Simulation summary

crystal	space group	case	functional	remark	result
4H-metallic silver	P63/mmc, No. 194	uniaxially strained by -2% along [0001]	SCC-DFTB (tight binding)	-	DOS near EF (about ±0.2 eV) 0.345 states/eV per atom; average Fermi velocity 11.41 10⁵ m/s
Sn2CdMg3S6	P4mm, No. 99	-	HSE06	doubtful: it includes the strain energy of another functional's geometry	heat of formation -0.68 eV atom⁻¹
Al2Cu3AgPt2	R3m, No. 160	-	EAM (force field)	-	frequency of the lowest Γ-point optical mode (negative values denote imaginary frequencies) 43.75 cm⁻¹
Na2H16SO12	P-1, No. 2	biaxially strained by +1.5% in the (001) plane	HSE06+D3	-	computed band-gap energy 7.08 eV
Mo2SSeTe2	P3m1	-	r²SCAN+rVV10	-	heat of formation -0.55 eV atom⁻¹
Cu2InAlO4	P2/m	+1% biaxial strain in the (100) plane, other dimensions held	SevenNet-l3i5 (machine-learned potential)	-	strain energy 2.815 meV/atom; average of the two in-plane principal stresses (tension taken as positive) 3.640 GPa
HoNaO2	R-3m, No. 166	-	HSE06	-	computed band-gap energy 5.24 eV
Sc2MgO4	Cmce, No. 64	-	r²SCAN0	-	computed band-gap energy 6.32 eV
FeGa2BiO6	R3, No. 146	at the lattice parameters of BiIn2FeO6	MACE-MPA-0 (machine-learned potential)	doubtful	Voigt–Reuss–Hill shear modulus 28.75 GPa; Young's modulus (Voigt–Reuss–Hill average) 78.78 GPa; Poisson's ratio νH in the Hill approximation 0.370; isotropic aggregate VP 4.753 km s⁻¹; S-wave velocity of the polycrystalline material 2.157 km s⁻¹; Debye temperature from elastic wave velocities 304.5 K
InGa2Se4	P-42m	-	BEEF-vdW	-	V/N 29.4 Å³ per atom
Ga6TeSe2S3	P3m1, No. 156	uniaxially strained by +0.5% along [1-100]	PET-OMat-S+D3(BJ) (machine-learned potential)	-	V/N 23.8 Å³ per atom
Sb2As2Se3Te3	R3m, No. 160	-	HSE06+D3(BJ)	doubtful	computed lowest direct bandgap 0.400 eV
HgAg2Yb3Ge3	Ima2, No. 46	-	HSE06	doubtful: it includes the strain energy of another functional's geometry	total energy with respect to the Amm2-ordered phase 3.283 meV/atom
CoNi2Pd	P4/mmm	-	PBEsol	-	DOS near EF (about ±0.2 eV) 1.119 states/eV per atom; average Fermi velocity 3.094 10⁵ m/s; spin polarisation of the electronic states near the Fermi level -65.88 %; maximum local spin moment 1.767 Bohr magnetons; magneto-crystalline anisotropy energy per atom (positive values indicate an easy axis) -0.035 meV/atom; Ku -0.480 MJ/m³
PtTi2ZrSi4	Pm, No. 6	biaxially strained by +1.6% in the (001) plane	r2SCAN	-	unit-cell edge length a 4.984 Å; b lattice parameter 3.752 Å; c 6.941 Å; crystal density 6.325 g cm⁻³; mean NN distance 2.488 Å; shortest Ti–neighbor distance in the first coordination shell 2.551 Å
NaBiTi2O6	P4mm	-	HSE06	-	V/N 12.9 Å³ per atom
D019 GaFe3	P63/mmc, No. 194	biaxially strained by -3% in the (0001) plane	TM	-	magnetic moment per atom 1.59 μB per atom
SnLa2Br2	P-3m1, No. 164	-	rev-vdW-DF2	-	Voigt–Reuss–Hill shear modulus 13.45 GPa; Young's modulus (Voigt–Reuss–Hill average) 34.07 GPa; C11 58.43 GPa; C12 23.15 GPa; C13 18.16 GPa
Ag2Cr	Cmcm, No. 63	-	r2SCAN	not the ground state	DOS near EF (about ±0.2 eV) 0.428 states/eV per atom; spin polarisation of the electronic states near the Fermi level 12.87 %; maximum local spin moment 4.052 Bohr magnetons
In2AuNi2	P3m1, No. 156	-	PET-OMat-S (machine-learned potential)	-	C44 30.36 GPa; Poisson's ratio νH in the Hill approximation 0.359; isotropic aggregate VP 3.785 km s⁻¹; S-wave velocity of the polycrystalline material 1.775 km s⁻¹; Debye temperature from elastic wave velocities 229.4 K
GaAu	Pnma, No. 62	-	PBEsol	-	heat of formation -0.26 eV atom⁻¹
silver aluminum disulfide	Pna21, No. 33	uniaxially strained by -1.5% along [001]	HSE12s	doubtful	hole effective mass mh* harmonically averaged over directions 1.295 mₑ
MnSn2TaO8	Imm2	-	HSE06	doubtful	computed band-gap energy 0.56 eV
Ti5Te4	I4/m, No. 87	biaxially strained by +1.6% in the (100) plane	vdW-DF	-	DOS near EF (about ±0.2 eV) 0.832 states/eV per atom